CoS4Sb2, nanosheet / PBE / N(E) within ~0.2 eV of EF 0.393 states/eV per atom / largest atomic spin magnetic moment 0.910 Bohr magnetons
CGeSn2 (No. 156) / vdW-DF / N(E) within ~0.4 eV of EF 0.284 states/eV per atom